crystal; system; functional; remark; result
aqueous-phase scission of the indium–oxygen bond in In(OH)2(H2O)-OIn(OH)2(H2O) (a molecular model for In2O3) by the Cl⁻ ion; pathway with the entering group first bound to the metal, at 1 M etchant with 3 more explicit waters; LC-ωPBE-D3(BJ)/SMD//B3LYP-D4; "this method missed its lab check; includes the metal's uptake of water; the metal may hold too few waters; forms with a further bridge, which can be much lower, were left out"; "Gibbs free energy of association of the separated reactants into the reactant complex at 25 °C -24.5 kJ mol⁻¹; first transition-state free energy referenced to the reactants at infinite separation (indium–chlorine bond formation, 25 °C) -13.2 kJ mol⁻¹; relative Gibbs energy ΔG of the intermediate (bond uncleaved, incoming non-water group bound to the metal, 25 °C, separated reactants as zero) -43.7 kJ mol⁻¹; Gibbs free energy change ΔG on going from the separated reactants to the second TS (In–O scission) at 25 °C -3.1 kJ mol⁻¹; Gibbs free energy of the product complex relative to the separated reactants at 25 °C -12.8 kJ mol⁻¹"
the aqueous cleavage of the Si-C bond of Si(OH)3-CH2SiH3 (a cluster model of SiC or SiCO) by OH⁻; 2 further explicit waters, etchant at 1 mol/L, associative path; r²SCAN-D4/SMD//B3LYP-D4; this method missed its lab check; "Gibbs free energy of association of the separated reactants into the reactant complex at 25 °C -21.6 kJ mol⁻¹; first transition-state free energy referenced to the reactants at infinite separation (silicon–oxygen bond formation, 25 °C) 34.9 kJ mol⁻¹; G_rel of the intermediate (adduct, 25 °C, separated reactants as reference) 20.4 kJ mol⁻¹; ΔG(isolated reactants → transition state 2) for Si–C cleavage accompanied by H transfer at 25 °C 75.9 kJ mol⁻¹; Gibbs free energy of the product complex relative to the separated reactants at 25 °C -96.5 kJ mol⁻¹"
aqueous oxidation of the Ge-Ge bond of GeH(GeH3)(SiH3)-GeH3 (a cluster model of SiGe) by peracetic acid; 3 additional explicit water molecules, 1 M etchant, single-step oxidation; ωB97M-V/C-PCM//B3LYP-D4; this method missed its lab check; "Gibbs free energy of association of the separated reactants into the reactant complex at 25 °C 39.3 kJ mol⁻¹; Gibbs free energy of the product complex relative to the separated reactants at 25 °C -305.1 kJ mol⁻¹"
aqueous cleavage of the Si-N bond of Si(SiH3)2(NH2)-NHSiH3 (a cluster model of silicon-rich nitride) by acid hydrolysis with H3O⁺; associative attack at 1 molar etchant, with 3 more water molecules included explicitly; ωB97M-V/C-PCM//B3LYP-D4; this method missed its lab check; "Gibbs free energy of association of the separated reactants into the reactant complex at 25 °C -14.3 kJ mol⁻¹; Gibbs free energy difference ΔG at 25 °C of transition state 1 (Si-O formation accompanied by H transfer) with respect to the sum of the isolated reactants 15.8 kJ mol⁻¹; ΔG for forming the first intermediate, an adduct, from the separate reactants at 25 °C 13.0 kJ mol⁻¹; free energy of the second transition state (2 hydrogen transfers) with respect to the isolated reactants at 25 °C 24.4 kJ mol⁻¹; Gibbs free energy of the second intermediate (adduct) relative to the separated reactants at 25 °C -30.3 kJ mol⁻¹; Gibbs free energy of the product complex relative to the separated reactants at 25 °C -22.6 kJ mol⁻¹"
Ga(OH)2(H2O)–OGa(OH)2(H2O) + H3O⁺(aq) (Ga–O acid hydrolysis, Ga2O3 cluster model); 3 additional explicit water molecules, 1 M etchant, hydrolysis; ωB97M-V/C-PCM//B3LYP-D4; "this method missed its lab check; includes the metal's uptake of water; the metal may hold too few waters; forms with a further bridge, which can be much lower, were left out"; "Gibbs free energy of association of the separated reactants into the reactant complex at 25 °C -14.6 kJ mol⁻¹; Gibbs free energy of activation for Ga–O bond cleavage at 25 °C relative to the separated reactants 15.4 kJ mol⁻¹; Gibbs free energy of the product complex relative to the separated reactants at 25 °C 0.5 kJ mol⁻¹"
aqueous HF + H3O⁺ etch step on an oxidized Ge nitride surface (cluster Ge(OH)3-NHGe(OH)3, Ge-N bond broken); microsolvated by 3 additional H2O, c(preassociated etchant) = 1 mol/L, associative path; r²SCAN-D4/SMD//B3LYP-D4; this method missed its lab check; "Gibbs free energy of association of the separated reactants into the reactant complex at 25 °C -0.9 kJ mol⁻¹; first transition-state free energy referenced to the reactants at infinite separation (germanium–fluorine bond formation, 25 °C) 4.0 kJ mol⁻¹; G_rel of the intermediate (adduct, 25 °C, separated reactants as reference) -39.2 kJ mol⁻¹; Gibbs free energy change ΔG on going from the separated reactants to the second TS (Ge–N scission) at 25 °C -6.1 kJ mol⁻¹; Gibbs free energy of the product complex relative to the separated reactants at 25 °C -51.9 kJ mol⁻¹"
water-induced Si–O bond scission in aqueous Si(OSiH3)(OH)2-OSiH3 (a molecular model of SiO2); pure water, 3 explicit water molecules added, via the associative pathway; DLPNO-CCSD(T)/CBS//B3LYP-D4 plus ωB97M-V/SMD solvation; this method missed its lab check; "Gibbs free energy of association of the separated reactants into the reactant complex at 25 °C 15.2 kJ mol⁻¹; ΔG for forming the first intermediate, an adduct, from the separate reactants at 25 °C 58.4 kJ mol⁻¹; Gibbs free energy of the second intermediate (adduct) relative to the separated reactants at 25 °C 99.4 kJ mol⁻¹; relative Gibbs energy of intermediate 3 (adduct, 25 °C, separated reactants = 0) 85.6 kJ mol⁻¹; Gibbs free energy of the product complex relative to the separated reactants at 25 °C 30.6 kJ mol⁻¹"
Si(OH)2F–OSi(OH)3 + H3O⁺(aq) (Si–O acid hydrolysis, SiO2 cluster model); associative attack at 1 molar etchant, with 3 more water molecules included explicitly; LC-ωPBE-D3(BJ)/SMD//B3LYP-D4; "this method missed its lab check; probably too high, as the hydronium must stay beside the bond"; "Gibbs free energy of association of the separated reactants into the reactant complex at 25 °C 26.9 kJ mol⁻¹; first transition-state free energy referenced to the reactants at infinite separation (silicon–oxygen bond formation, 25 °C) 68.5 kJ mol⁻¹; ΔG for forming the first intermediate, an adduct, from the separate reactants at 25 °C 59.8 kJ mol⁻¹; Gibbs free energy of the second intermediate (adduct) relative to the separated reactants at 25 °C 78.7 kJ mol⁻¹; relative Gibbs energy of intermediate 3 (adduct, 25 °C, separated reactants = 0) 79.0 kJ mol⁻¹; Gibbs free energy of the product complex relative to the separated reactants at 25 °C 55.7 kJ mol⁻¹"
the aqueous cleavage of the Si-O bond of SiF3-OB(OH)2 (a cluster model of borosilicate glass) by water (helped by H3PO4); 3 further explicit waters, etchant at 1 mol/L, associative path; r²SCAN-D4/SMD//B3LYP-D4; this method missed its lab check; "Gibbs free energy of association of the separated reactants into the reactant complex at 25 °C 15.1 kJ mol⁻¹; first transition-state free energy referenced to the reactants at infinite separation (silicon–oxygen bond formation, 25 °C) 28.1 kJ mol⁻¹; ΔG for forming the first intermediate, an adduct, from the separate reactants at 25 °C 11.5 kJ mol⁻¹; Gibbs free energy of the second intermediate (adduct) relative to the separated reactants at 25 °C -0.3 kJ mol⁻¹; relative Gibbs energy of intermediate 3 (adduct, 25 °C, separated reactants = 0) 31.1 kJ mol⁻¹; ΔG‡ of TS4 (Si–O bond scission) measured from the separated reactants at 25 °C 34.4 kJ mol⁻¹"
hydrolysis of the Si-H bond of SiH2(GeH3)-H (SiGe cluster model) in water; +3 explicit H2O, pure H2O, direct, no adduct; r²SCAN-D4/SMD//B3LYP-D4; this method missed its lab check; "Gibbs free energy of association of the separated reactants into the reactant complex at 25 °C 22.5 kJ mol⁻¹; Gibbs free energy of activation for Si–O bond formation, Si–H bond cleavage and 4 H transfers at 25 °C relative to the separated reactants 112.2 kJ mol⁻¹; Gibbs free energy of the product complex relative to the separated reactants at 25 °C -38.0 kJ mol⁻¹"
cleavage of the W–O bond by the oxygen atom of NH2OH in a WO2(OH)-OWO2OH cluster representing WO3 in water; pathway with the entering group first bound to the metal, at 1 M etchant with 3 more explicit waters; ωB97M-V/SMD//B3LYP-D4; "this method missed its lab check; includes the metal's uptake of water; the metal may hold too few waters; forms with a further bridge, which can be much lower, were left out"; "Gibbs free energy of association of the separated reactants into the reactant complex at 25 °C -39.0 kJ mol⁻¹; Gibbs free energy difference ΔG at 25 °C of transition state 1 (W-O formation accompanied by H transfer) with respect to the sum of the isolated reactants -24.6 kJ mol⁻¹; Gibbs free energy of the first intermediate (bond intact, new non-water ligand on the metal) relative to the separated reactants at 25 °C -57.6 kJ mol⁻¹; G(TS2) − G(separated reactants) for H transfer at 25 °C -5.4 kJ mol⁻¹; G_rel of intermediate 2 after coordination of a new non-water ligand to the metal and before bond cleavage (25 °C, reference: separated reactants) -29.7 kJ mol⁻¹; Gibbs free energy of the product complex relative to the separated reactants at 25 °C 14.9 kJ mol⁻¹"
HF-mediated water attack that cleaves the Si–O bond of Si(CH3)3-OSiH3 (a molecular model of a low-κ organosilicate) in aqueous solution; direct mechanism with no adduct intermediate, 3 additional explicit waters, etchant concentration 1 mol/L; PBE0-D3(BJ)/SMD//B3LYP-D4; this method missed its lab check; "Gibbs free energy of association of the separated reactants into the reactant complex at 25 °C 23.7 kJ mol⁻¹; ΔG(separated reactants → TS, 25 °C) for concerted Si–O bond formation and cleavage with 5 H transfers 111.7 kJ mol⁻¹; Gibbs free energy of the product complex relative to the separated reactants at 25 °C 36.5 kJ mol⁻¹"
aqueous-phase Si–H bond breaking induced by HF2⁻ in the SiH(GeH3)F–H cluster representing SiGe; associative attack at 1 molar etchant, with 3 more water molecules included explicitly; ωB97M-V/C-PCM//B3LYP-D4; this method missed its lab check; "Gibbs free energy of association of the separated reactants into the reactant complex at 25 °C 30.3 kJ mol⁻¹; G_rel of the intermediate (adduct, 25 °C, separated reactants as reference) 4.0 kJ mol⁻¹; ΔG(TS2, Si–H cleavage + H transfer) vs. separated reactants at 25 °C 62.0 kJ mol⁻¹; Gibbs free energy of the product complex relative to the separated reactants at 25 °C -99.3 kJ mol⁻¹"
wet chemical oxidation of the Ge-Sn bond in GeSn (cluster model GeF3-SnH3) by aqueous H2O2; multistep oxidation in 1 M etchant with 3 extra explicit solvent waters; ωB97M-V/C-PCM//B3LYP-D4; this method missed its lab check; "Gibbs free energy of association of the separated reactants into the reactant complex at 25 °C 16.7 kJ mol⁻¹; relative Gibbs free energy of Int1 (bond unbroken, 25 °C, separated reactants = 0) 24.2 kJ mol⁻¹; Gibbs energy of the second transition state relative to the separated reactants (Ge-O forms and Sn-O breaks, 25 °C) 26.4 kJ/mol; Gibbs free energy of the second intermediate (adduct) relative to the separated reactants at 25 °C 24.3 kJ mol⁻¹; Gibbs energy of the third transition state relative to the separated reactants (Sn-O forms, Ge-Sn breaks and Ge-O breaks, 25 °C) 76.4 kJ/mol; Gibbs energy of the third intermediate relative to the separated reactants (with the bond broken and nothing in its place, 25 °C) 26.5 kJ/mol"
aqueous cleavage of the Si-C bond of Si(OH)3-CH2OH (a cluster model of a low-k film, as made or after a plasma) by water; pure water, 3 explicit water molecules added, via the associative pathway; ωB97M-V/SMD//B3LYP-D4; this method missed its lab check; "Gibbs free energy of association of the separated reactants into the reactant complex at 25 °C 12.3 kJ mol⁻¹; G_rel of the intermediate (adduct, 25 °C, separated reactants as reference) 86.5 kJ mol⁻¹; ΔG(isolated reactants → transition state 2) for Si–C cleavage accompanied by H transfer at 25 °C 169.2 kJ mol⁻¹; Gibbs free energy of the product complex relative to the separated reactants at 25 °C -102.3 kJ mol⁻¹"
the aqueous cleavage of the Si-F bond of Si(OSiH3)(OH)2-F (a cluster model of fluorinated SiO2) by OH⁻; 3 further explicit waters, etchant at 1 mol/L, associative path; ωB97M-V/SMD//B3LYP-D4; this method missed its lab check; "Gibbs free energy of association of the separated reactants into the reactant complex at 25 °C -24.8 kJ mol⁻¹; Gibbs activation energy ΔG‡ of TS1 measured from the separate reactants (2 H transfers with formation of the Si-O bond, 25 °C) 25.3 kJ mol⁻¹; G_rel of the intermediate (adduct, 25 °C, separated reactants as reference) -27.9 kJ mol⁻¹; Gibbs free energy change ΔG on going from the separated reactants to the second TS (Si–F scission) at 25 °C -19.9 kJ mol⁻¹; Gibbs free energy of the product complex relative to the separated reactants at 25 °C -40.4 kJ mol⁻¹"
H3PO4-mediated water attack that cleaves the Si–O bond of Si(CH3)(OH)2-OSi(OH)3 (a molecular model of a low-κ organosilicate) in aqueous solution; direct mechanism with no adduct intermediate, 3 additional explicit waters, etchant concentration 1 mol/L; LC-ωPBE-D3(BJ)/SMD//B3LYP-D4; this method missed its lab check; "Gibbs free energy of association of the separated reactants into the reactant complex at 25 °C 12.9 kJ mol⁻¹; ΔG(separated reactants → TS, 25 °C) for concerted Si–O bond formation and cleavage with 2 H transfers 84.2 kJ mol⁻¹; Gibbs free energy of the product complex relative to the separated reactants at 25 °C 19.2 kJ mol⁻¹"
H3PO4-assisted hydrolysis of the Si–H bond of the silicon cluster model SiH(SiH3)2-H in aqueous solution; direct mechanism with no adduct intermediate, 3 additional explicit waters, etchant concentration 1 mol/L; r²SCAN-D4/SMD//B3LYP-D4; this method missed its lab check; "Gibbs free energy of association of the separated reactants into the reactant complex at 25 °C 26.9 kJ mol⁻¹; Gibbs free energy of activation for Si–O bond formation, Si–H bond cleavage and 4 H transfers at 25 °C relative to the separated reactants 115.2 kJ mol⁻¹; Gibbs free energy of the product complex relative to the separated reactants at 25 °C -15.4 kJ mol⁻¹"
the aqueous cleavage of the Si-O bond of Si(OSiH3)3-OH (a cluster model of SiO2) by acid hydrolysis with H3O⁺; 3 further explicit waters, etchant at 1 mol/L, associative path; PBE0-D3(BJ)/SMD//B3LYP-D4; "this method missed its lab check; probably too high, as the hydronium must stay beside the bond"; "Gibbs free energy of association of the separated reactants into the reactant complex at 25 °C 31.5 kJ mol⁻¹; G_rel of the intermediate (adduct, 25 °C, separated reactants as reference) 74.9 kJ mol⁻¹; Gibbs free energy change ΔG on going from the separated reactants to the second TS (Si–O scission) at 25 °C 81.4 kJ mol⁻¹; Gibbs free energy of the product complex relative to the separated reactants at 25 °C 32.8 kJ mol⁻¹"
Ge-Si scission by HF with HOAc (aqueous, SiGe modeled as the cluster Ge(SiH3)(OH)2-SiH3); microsolvated by 3 additional H2O, c(preassociated etchant) = 1 mol/L, associative path; LC-ωPBE-D3(BJ)/SMD//B3LYP-D4; this method missed its lab check; "Gibbs free energy of association of the separated reactants into the reactant complex at 25 °C 24.4 kJ mol⁻¹; Gibbs activation energy ΔG‡ of TS1 measured from the separate reactants (2 H transfers with formation of the Ge-F bond, 25 °C) 72.3 kJ mol⁻¹; G_rel of the intermediate (adduct, 25 °C, separated reactants as reference) 48.2 kJ mol⁻¹; Gibbs energy of the Ge–Si cleavage/H-transfer transition state TS2 at 25 °C relative to the reactants at infinite separation 150.0 kJ mol⁻¹; Gibbs free energy of the product complex relative to the separated reactants at 25 °C -13.2 kJ mol⁻¹"
H3PO4-mediated water attack that cleaves the Si–O bond of Si(CH3)3-OSiH3 (a molecular model of a low-κ organosilicate) in aqueous solution; direct mechanism with no adduct intermediate, 3 additional explicit waters, etchant concentration 1 mol/L; LC-ωPBE-D3(BJ)/SMD//B3LYP-D4; this method missed its lab check; "Gibbs free energy of association of the separated reactants into the reactant complex at 25 °C 17.2 kJ mol⁻¹; ΔG(separated reactants → TS, 25 °C) for concerted Si–O bond formation and cleavage with 2 H transfers 100.4 kJ mol⁻¹; Gibbs free energy of the product complex relative to the separated reactants at 25 °C 29.4 kJ mol⁻¹"
oxidation of the Si–H bond in the SiGe cluster model Si(GeH3)(SiH3)(OH)–H by H2O2 in aqueous solution; multistep oxidation in 1 M etchant with 3 extra explicit solvent waters; ωB97M-V/SMD//B3LYP-D4; this method missed its lab check; "Gibbs free energy of association of the separated reactants into the reactant complex at 25 °C 22.3 kJ mol⁻¹; G_rel of the intermediate (adduct, 25 °C, separated reactants as reference) 76.8 kJ mol⁻¹; Gibbs free energy of TS2 (H–O formation, Si–H and O–O cleavage, H transfer) relative to the separated reactants at 25 °C 126.7 kJ mol⁻¹; Gibbs free energy of the product complex relative to the separated reactants at 25 °C -420.4 kJ mol⁻¹"
aqueous oxidation of the Ge-H bond of GeH(GeH3)2-H (a cluster model of germanium) by H2O2 with NH3; 3 extra waters included explicitly, relative to the preassociated etchant at 1 M, single-step oxidation path; PBE0-D3(BJ)/SMD//B3LYP-D4; this method missed its lab check; "Gibbs free energy of association of the separated reactants into the reactant complex at 25 °C 21.4 kJ mol⁻¹; Gibbs energy of the transition state relative to the separated reactants (Ge-O forms, H-O forms, Ge-H breaks, O-O breaks and H transfer, 25 °C) 125.7 kJ/mol; Gibbs free energy of the product complex relative to the separated reactants at 25 °C -331.1 kJ mol⁻¹"
water-induced Si–Ge bond scission in aqueous SiH3-GeH3 (a molecular model of SiGe); +3 explicit H2O, pure H2O, direct, no adduct; r²SCAN-D4/SMD//B3LYP-D4; this method missed its lab check; "Gibbs free energy of association of the separated reactants into the reactant complex at 25 °C 21.0 kJ mol⁻¹; Gibbs energy of the first transition state relative to the separated reactants (Si-O forms, Si-Ge breaks and 2 H transfers, 25 °C) 96.5 kJ/mol; G(intermediate) − G(separated reactants) at 25 °C (bond broken, new group on the center) 84.9 kJ mol⁻¹; Gibbs free energy of the product complex relative to the separated reactants at 25 °C -38.1 kJ mol⁻¹"
the aqueous cleavage of the Ge-O bond of GeH3-OH by HCl; 3 further explicit waters, etchant at 1 mol/L, its parts already together, associative path; LC-ωPBE-D3(BJ)/SMD//B3LYP-D4; this method missed its lab check; "Gibbs free energy of association of the separated reactants into the reactant complex at 25 °C 8.8 kJ mol⁻¹; Gibbs activation energy ΔG‡ of TS1 measured from the separate reactants (2 H transfers with formation of the Ge-Cl bond, 25 °C) 26.4 kJ mol⁻¹; G_rel of the intermediate (adduct, 25 °C, separated reactants as reference) 0.3 kJ mol⁻¹; Gibbs free energy of the product complex relative to the separated reactants at 25 °C -2.1 kJ mol⁻¹"
aqueous cleavage of the Si-C bond of Si(OH)3-CH=CH2 (a cluster model of a low-k film, as made or after a plasma) by OH⁻; associative attack at 1 molar etchant, with 3 more water molecules included explicitly; PBE0-D3(BJ)/SMD//B3LYP-D4; this method missed its lab check; "Gibbs free energy of association of the separated reactants into the reactant complex at 25 °C -10.2 kJ mol⁻¹; first transition-state free energy referenced to the reactants at infinite separation (silicon–oxygen bond formation, 25 °C) 52.3 kJ mol⁻¹; G_rel of the intermediate (adduct, 25 °C, separated reactants as reference) 34.1 kJ mol⁻¹; ΔG(isolated reactants → transition state 2) for Si–C cleavage accompanied by H transfer at 25 °C 104.5 kJ mol⁻¹; Gibbs free energy of the product complex relative to the separated reactants at 25 °C -93.4 kJ mol⁻¹"
Zr–N bond cleavage in Zr(OH)3-NH2 (a cluster model of an oxidized zirconium nitride surface) by HF in aqueous solution; pathway with the entering group first bound to the metal, at 1 M etchant with 3 more explicit waters; r²SCAN-D4/SMD//B3LYP-D4; "this method missed its lab check; includes the metal's uptake of water; the metal may hold too few waters"; "Gibbs free energy of association of the separated reactants into the reactant complex at 25 °C -108.1 kJ mol⁻¹; first transition-state free energy referenced to the reactants at infinite separation (zirconium–fluorine bond formation, 25 °C) -70.7 kJ mol⁻¹; relative Gibbs energy ΔG of the intermediate (bond uncleaved, incoming non-water group bound to the metal, 25 °C, separated reactants as zero) -139.5 kJ mol⁻¹; Gibbs free energy change ΔG on going from the separated reactants to the second TS (Zr–N scission) at 25 °C -94.3 kJ mol⁻¹; Gibbs free energy of the product complex relative to the separated reactants at 25 °C -133.6 kJ mol⁻¹"
the aqueous cleavage of the Si-Si bond of Si(SiH3)2(OH)-SiH3 (a cluster model of silicon) by F⁻; 2 further explicit waters, etchant at 1 mol/L, associative path; ωB97M-V/C-PCM//B3LYP-D4; this method missed its lab check; "Gibbs free energy of association of the separated reactants into the reactant complex at 25 °C 3.6 kJ mol⁻¹; first transition-state free energy referenced to the reactants at infinite separation (silicon–fluorine bond formation, 25 °C) 29.9 kJ mol⁻¹; ΔG for forming the first intermediate, an adduct, from the separate reactants at 25 °C 16.8 kJ mol⁻¹; free energy of the second transition state (Si–Si bond breaking) with respect to the isolated reactants at 25 °C 40.0 kJ mol⁻¹; free energy of intermediate 2, with the bond cleaved and a new group on the centre, relative to the isolated reactants at 25 °C 34.9 kJ mol⁻¹; Gibbs free energy of the product complex relative to the separated reactants at 25 °C -65.5 kJ mol⁻¹"
the aqueous cleavage of the Si-O bond of Si(OH)2-O in the ring Si(OH)2O(SiH2O) (a cluster model of strained SiO2) by H3PO4; 3 further explicit waters, etchant at 1 mol/L, associative path; r²SCAN-D4/SMD//B3LYP-D4; this method missed its lab check; "Gibbs free energy of association of the separated reactants into the reactant complex at 25 °C 7.5 kJ mol⁻¹; first transition-state free energy referenced to the reactants at infinite separation (silicon–oxygen bond formation, 25 °C) 17.2 kJ mol⁻¹; ΔG for forming the first intermediate, an adduct, from the separate reactants at 25 °C -13.9 kJ mol⁻¹; Gibbs free energy of the second intermediate (adduct) relative to the separated reactants at 25 °C 7.2 kJ mol⁻¹; Gibbs energy ΔG at 25 °C of the third TS referenced to the separated reactants (Si–O bond rupture accompanied by 2 hydrogen transfers) 11.1 kJ mol⁻¹; Gibbs free energy of the product complex relative to the separated reactants at 25 °C -91.5 kJ mol⁻¹"
the aqueous cleavage of the Ge-O bond of Ge(OH)3-OGeH3 (a cluster model of GeO2) by H3PO4; 3 further explicit waters, etchant at 1 mol/L, associative path; r²SCAN-D4/SMD//B3LYP-D4; this method missed its lab check; "Gibbs free energy of association of the separated reactants into the reactant complex at 25 °C 9.0 kJ mol⁻¹; first transition-state free energy referenced to the reactants at infinite separation (germanium–oxygen bond formation, 25 °C) 21.4 kJ mol⁻¹; ΔG for forming the first intermediate, an adduct, from the separate reactants at 25 °C 10.4 kJ mol⁻¹; G(TS2) − G(separated reactants) for H transfer at 25 °C 11.7 kJ mol⁻¹; Gibbs free energy of the second intermediate (adduct) relative to the separated reactants at 25 °C 18.5 kJ mol⁻¹; relative Gibbs energy of TS3 (Ge-O scission, 25 °C, separated reactants = 0) 28.8 kJ mol⁻¹"
the aqueous cleavage of the Si-Si bond of SiH(SiH3)2-SiH3 (a cluster model of silicon) by water (helped by F⁻); 3 further explicit waters, etchant at 1 mol/L, associative path; DLPNO-CCSD(T)/CBS//B3LYP-D4 plus ωB97M-V/SMD solvation; this method missed its lab check; "Gibbs free energy of association of the separated reactants into the reactant complex at 25 °C 33.3 kJ mol⁻¹; Gibbs activation energy ΔG‡ of TS1 measured from the separate reactants (2 H transfers with formation of the Si-O bond, 25 °C) 122.4 kJ mol⁻¹; ΔG for forming the first intermediate, an adduct, from the separate reactants at 25 °C 108.5 kJ mol⁻¹; free energy of the second transition state (Si–Si bond breaking) with respect to the isolated reactants at 25 °C 134.1 kJ mol⁻¹; free energy of intermediate 2, with the bond cleaved and a new group on the centre, relative to the isolated reactants at 25 °C 119.5 kJ mol⁻¹; Gibbs energy ΔG of transition state 3 (involving 3 hydrogen transfers) at 25 °C referenced to the reactants at infinite separation 123.3 kJ mol⁻¹"
hydrolysis of the Si–H bond of the silicon cluster model SiH(SiH3)2-H in water; no further explicit waters, etchant at 1 mol/L, direct path with no adduct; LC-ωPBE-D3(BJ)/SMD//B3LYP-D4; this method missed its lab check; "Gibbs free energy of association of the separated reactants into the reactant complex at 25 °C 10.4 kJ mol⁻¹; free energy change at 25 °C from the separate reactants to the transition state for Si-O bond making, Si-H bond breaking and H transfer 184.0 kJ mol⁻¹; Gibbs free energy of the product complex relative to the separated reactants at 25 °C -25.1 kJ mol⁻¹"